| Crystal | Space group | Case | Theory | Remark | Result |
|---|---|---|---|---|---|
| Cu substituting for Co at the coincidence interface of Si-terminated CoSi2(111) with Ta-terminated WC-type TaN(0001) | - | area per solute 0.86 nm², supercell with 7:12 surface cells, rotation angle 10.9°, in-plane strains in TaN of -2.2% and -2.2% | r²SCAN | this method missed its lab check; an idealized interface, with no sites tried inside the TaN; the conductor would break within itself first | Rice-Wang ΔW_sep per solute, solute retained on the cleaved TaN surface (< 0 embrittling) 0.37 eV; solute effect on work of separation, ΔW_sep per unit area, solute on the TaN cleavage surface 0.07 J m⁻² |
| unimolecular decomposition of TiF₄(OH₂)(g) to TiF₃(OH₂)(g) and F(g) | - | - | r²SCAN-D4//ωB97X-D3(BJ) | not checked against measurements | dissociation energy at 0 K 5.90 eV |
| InGaZnO4 | P2/m | Li on Zn's site next to Si on Ga's site, Ga and Zn ordered in rows, charge 0, C1 symmetry, local vibrational mode: the 4th highest of 4 | r²SCAN | its lab check passed, but had no case like this | isotopic shift Δν in the harmonic approximation (³⁰Si relative to ²⁸Si at the Si atom of the defect) -7.4 cm^-1 |
| wz-GaN:Sc (50 at.% of cations) with Sc in unbroken [0001] columns | - | unstrained single-domain Ga₂₄Sc₂₄N₄₈ supercell | DFT-LDA | not checked against measurements | stiffness coefficient C11 272 GPa; stiffness coefficient C12 158 GPa; stiffness coefficient C13 137 GPa; stiffness coefficient C33 170 GPa; stiffness coefficient C44 78 GPa |
| niobium diboride (NbB₂) | P6/mmm, #191 | ruthenium diffusion by exchange with a vacancy, on the Nb sublattice, in a pair with one Nb vacancy | optB86b-vdW on r²SCAN geometries | not checked against measurements; an upper bound; a lower path may be missing; activation energies built on it missed their lab check | barrier to migration parallel to the (001) plane 4.67 eV; upper bound on the 3D migration barrier 7.65 eV; energy of the highest solute–vacancy exchange transition state above the lowest-energy solute–vacancy pair 2.68 eV |
| hydroxylated m-ZrO₂ (001) surface, bridging OH density 7.5 nm⁻² | - | etch step *Zr + *OH + HF(g) → *Zr-F + H2O(g) (HF turning OH into H2O), surface unit cell of 1.07 nm² | r²SCAN+rVV10 | not checked against measurements; a better way to the gas may need less | maximum energy climb along the path through desorption, from any state to a later one 0.60 eV |
| C segregant at the N-terminated Ru(0001)/TiN(111) coincidence interface | - | lowest-energy interstitial position, area per solute 1.01 nm², commensurate at 16:13 surface cells, twist angle of 13.9°, in-plane strains of 0.3% and 0.3% in TiN | r²SCAN | not checked against measurements; an idealized interface, with no sites tried inside the TiN | ΔE_seg from a bulk Ru interstitial site (negative = attractive) -0.33 eV |
| amorphous In-Ga-Zn-O (In:Ga:Zn = 1:3:2) | - | Zn atom (neighbours O at 2.00, 2.00, 2.04, 2.13 and 2.31 Å; nearest metal Ga at 2.92 Å), defect-free, melt-quenched sample 1 | r²SCAN ΔSCF | not checked against measurements; a learned potential made the glass | ΔEB(Zn 2p) with respect to the pristine-film Zn average 0.01 eV |
| OH-terminated α-cristobalite SiO₂(101) with 4.9 single Si-OH groups per nm² | - | band of the O-H stretch of weakly hydrogen-bonded OH bonded to Si (2 modes per cell) at the reacting site after the step O-H* + SiPh(OMe)3 → O-SiPh(OMe)2* + MeOH, 1.6 nm² supercell | r²SCAN+rVV10 | such values missed their lab check in r2SCAN+rVV10; the product may have lower forms | harmonic vibrational frequency (intensity-weighted average) 3737 cm^-1; harmonic vibrational frequency upon H-to-D isotopic substitution 2722 cm^-1 |
| amorphous Al₂O₃ surface with an OH density of 7.2 nm⁻² | - | MoO2Cl2 adsorbed on a full inhibitor layer of ethanethiol (bound by EtSH + OH* → C2H5S* + H2O; 4.5 per nm²), 1.11 nm² surface unit cell | optB88-vdW//r²SCAN+rVV10 | not checked against measurements; one patch of a glass that a learned potential made; the slab has a lower form | molecular adsorption energy (negative if bound) -1.01 eV |
| the reaction cyclo[CH2CH2CHCHCH]* → CpH* + H* on Ir(211) | - | - | harmonic transition-state theory on optB88-vdW//rev-vdW-DF2 | the same calculation in rev-vdW-DF2 missed its lab check on barriers | base-10 logarithm of the forward reaction rate constant in s⁻¹ at 200 °C 10.8; base-10 logarithm of the forward reaction rate constant in s⁻¹ at 300 °C 11.0; base-10 logarithm of the forward reaction rate constant in s⁻¹ at 400 °C 11.2; log10 of the reverse rate coefficient in s⁻¹ per surface site at 300 °C, for unit coverages of the reacting species 4.5 |
| wurtzite GaN | P63mc | interstitial F next to interstitial H, charge 0, Cs symmetry | HSE06 at r²SCAN's lattice | - | bond length r(H–N) in the defect centre 1.004 Å; H···F distance from the defect H atom to the nearest acceptor it points toward 1.884 Å; bond length r(F–H) in the defect centre 1.884 Å |
| the gas-phase reaction MoOCl2 → MoCl2 + O | - | - | a collision-limit estimate on ωB97M(2)//PBE0-D3(BJ) with Lindemann falloff | not checked against measurements | log₁₀ kub (s⁻¹), upper bound at T = 300 °C and p(N₂) = 100 Pa -46.6 |
| an isolated pair of neutral K and Hg atoms | - | lowest electronic state found, spin-unrestricted | scalar-relativistic r²SCAN | - | net number of unpaired electrons at 0.7 Å 1; net number of unpaired electrons at 0.8 Å 1; net number of unpaired electrons at 0.9 Å 1; net number of unpaired electrons at 1 Å 1; net number of unpaired electrons at 1.1 Å 1; net number of unpaired electrons at 1.2 Å 1 |
| amorphous In-Ga-Zn-O (In:Ga:Zn = 3:2:1) | - | O vacancy (charge +1; the missing O was bonded to 1 In, 1 Ga and 1 Zn; nearest metals Ga at 1.9 Å, Zn at 2.5 Å, In at 2.6 Å, In at 3.1 Å and Ga at 3.4 Å) | LAK on r²SCAN geometries | not checked against measurements; a learned potential made the glass; it may ionize in a larger cell; this form is never the stable one in HSE06 | standard deviation of the full EPR spectrum due to In, Ga and H hyperfine splittings 108.1 mT; root-mean-square width of the entire electron spin resonance spectrum arising from indium, gallium and hydrogen hyperfine interactions (neglecting the nucleus that broadens it most) 21.8 mT; spin delocalization (participation ratio, fraction of the ~170-atom cell) 0.031 |
| amorphous TiO₂ surface with an OH density of 4.1 nm⁻² | - | reaction Ru(acac)3 → Ru(acac)2* + acac* (Ru(acac)3 = tris(acetylacetonato)ruthenium), 1.46 nm² surface unit cell | HSE06-D3(BJ)//r²SCAN+rVV10 | not checked against measurements; one patch of a glass that a learned potential made | E(adsorbed products) − E(separated reactants) -1.10 eV |
| gaseous MoF5(NCO) | - | - | PBE0-D3(BJ) | - | μ 1.86 D; HOMO level -10.35 eV; calculated HOMO-LUMO energy gap 4.94 eV; ZPE correction to the electronic energy 67.8 kJ mol⁻¹; standard entropy S° at 298 K 407 J/(mol K); calculated harmonic wavenumber of the strongest IR absorption band 2344 cm^-1 |
| hydroxylated monoclinic HfO2(-111), with 2.3 terminal OH and 2.3 bridging OH per nm² | - | etch step *Hf + *OH + HF(g) → *Hf-F + H2O(g) (HF turning OH into H2O), 1.31 nm² cell | rev-vdW-DF2//r²SCAN+rVV10 | not checked against measurements; a barrierless path may exist; a better way to the gas may need less; a higher saddle may lie on the way; a lower path may exist; the saddle covers only a later part of the step | maximum energy climb along the path through desorption, from any state to a later one 1.07 eV |
| Hf(OEt)4 adsorbed on bare Ru(0001) | - | associative (non-dissociative) adsorption at 0.63 nm⁻² | r²SCAN+rVV10 | - | slab deformation energy 0.26 eV; distortion energy of the adsorbate, E_dist,ads 2.61 eV; interaction term of the adsorption energy, with adsorbate and surface in their deformed geometries -6.26 eV; non-local van der Waals contribution to the adsorption energy -1.34 eV |
| gas-phase reaction WO2Cl2 + H2O → WO2Cl(OH) + HCl | - | - | transition-state theory on ωB97M-V//PBE0-D3(BJ) | not checked against measurements; the barrier from the reactants' complex may be much higher | log10(k′/s⁻¹), with k′ the pseudo-first-order rate constant at 100 Pa co-reactant and 200 °C -1.9; log10(k′/s⁻¹), with k′ the pseudo-first-order rate constant at 100 Pa co-reactant and 300 °C -1.1; log10(k′/s⁻¹), with k′ the pseudo-first-order rate constant at 100 Pa co-reactant and 400 °C -0.5 |
| the gas-phase reaction TiCl3(OiPr) → TiCl3 + OiPr | - | - | ωB97M-V//PBE0-D3(BJ) | not checked against measurements; unsure, as CCSD(T) disagrees | BDE_298 382.0 kJ mol⁻¹; reaction free energy at 298 K and 1 bar 330 kJ mol⁻¹; reaction free energy at 500 K and 1 bar 292 kJ mol⁻¹; reaction free energy at 700 K and 1 bar 255 kJ mol⁻¹ |
| an extra Zn atom in amorphous sp²-bonded BN | - | charge 0, mean over cells' lowest sites | r²SCAN | the glass is a bond-switching model | Bader effective charge of Zn, positive for electron loss 0.81 e; N↑ − N↓ 0 μB |
| isolated neutral Pd–Lu atom pair | - | lowest-energy electronic solution found | scalar-relativistic r²SCAN | - | HOMO energy at 0.35 Å -4.01 eV; HOMO energy at 0.4 Å -2.61 eV; HOMO energy at 0.45 Å -3.43 eV; HOMO energy at 0.5 Å -3.37 eV; HOMO energy at 0.6 Å -3.10 eV; HOMO energy at 0.7 Å -3.63 eV |
| monolayer H-MoTe2 on a polar monolayer of α-In2Se3-type Ga2S3 | - | 1×1 on 1×1 cells, the polar layer strained to fit, the polar layer's dipole away from H-MoTe2, which lies on its sixfold side | rev-vdW-DF2 with spin-orbit coupling | not checked against measurements | valence band offset (H-MoTe2's edge minus the polar layer's) 1.558 eV; valence band edge of H-MoTe2 relative to the vacuum below the polar layer -3.789 eV; conduction band offset (H-MoTe2's edge minus the polar layer's) 0.868 eV; conduction band edge of H-MoTe2 relative to the vacuum below the polar layer -2.753 eV |
| Ni substituting for Al at the Σ3 (112)[1-10] symmetric tilt grain boundary in CsCl-type RuAl | - | solute coverage 1.15 atoms/nm² | r²SCAN | not checked against measurements; a lower, rearranged form isn't counted | ΔE_seg, most stable site, referenced to the like site in bulk RuAl (negative for binding) -0.23 eV |
| free-standing Hf₀.₅Zr₀.₅O₂ slab (parent phase: polar orthorhombic Pca21, orientation: (011), cation layers: 8) | - | polar axis along c, alternating Hf and Zr planes, 2 OH⁻ adsorbed on the positive surface and 2 H⁺ on the negative surface per 37 Å² cell | r²SCAN+rVV10 | not checked against measurements | mean nearest-neighbor cation–anion distance in cation layer 1 from the polarization's positive face 2.092 Å; mean nearest-neighbor cation–anion distance in cation layer 2 from the polarization's positive face 2.132 Å; mean nearest-neighbor cation–anion distance in cation layer 3 from the polarization's positive face 2.133 Å; mean nearest-neighbor cation–anion distance in cation layer 4 from the polarization's positive face 2.150 Å; mean nearest-neighbor cation–anion distance in cation layer 5 from the polarization's positive face 2.156 Å; mean nearest-neighbor cation–anion distance in cation layer 6 from the polarization's positive face 2.147 Å |
| Ni3Si | Pm-3m | Ni on Si's site paired with one Si vacancy | RPBE | the same calculation in r2SCAN missed its lab check on diffusion in compounds; uses lower magnetic states in which it wasn't relaxed | effective E_f of the defect in stoichiometric material at 300 °C 2.91 eV |
| amorphous indium-gallium oxide (1:1 In:Ga) | - | O atom (bonded to 1 In and 2 Ga; 3.58 Å from the defect) at interstitial H (charge -1; as H on metal; nearest metals Ga at 1.7 Å, In at 2.0 Å, Ga at 2.7 Å, In at 3.3 Å and In at 3.3 Å) | r²SCAN | such values missed their lab check; a learned potential made the glass; usually not the lowest form at this charge | ¹⁷O NMR quadrupolar coupling parameter C_Q 4.50 MHz; EFG tensor asymmetry 0.48 |
| scandium trialuminide (Al₃Sc) | Pm-3m, #221 | migration of the argon interstitial, at rest Ar takes a site of Al and pushes that atom out, under 1 bar of Ar, as if the solution stayed dilute and no compound formed | r²SCAN + harmonic transition-state theory | not checked against measurements; the small cell strains the interstitial, raising its energy | log10 permeability in atoms/(m·s) at 100 °C -118.4; log10 permeability in atoms/(m·s) at 400 °C -58.6; log10 permeability in atoms/(m·s) at 800 °C -30.8 |
| gaseous S(OH)(OiPr) | - | name: hydroxo(isopropoxo)sulfur | PBE0-D3(BJ)//ωB97X-D3(BJ) | not checked against measurements | vertical ionization energy 8.62 eV; adiabatic IP 7.97 eV; adiabatic electron affinity (rearranged anion) 1.24 eV; anion VDE (rearranged anion structure) 2.10 eV |
| H-loss channel forming BCl⁻ in DEA to gaseous BHCl | - | - | PBE0-D3(BJ)//ωB97X-D3(BJ) | not checked against measurements | minimum energy thermochemically required for the reaction at 0 K 2.76 eV |
| gaseous Zr(MeCp)2(OMe) | - | name: methoxobis(methylcyclopentadienyl)zirconium | ωB97X-D3(BJ) | - | highest Hirshfeld spin population on one methylcyclopentadienyl ligand 0.12; Hirshfeld spin population on the methoxy ligand 0.01 |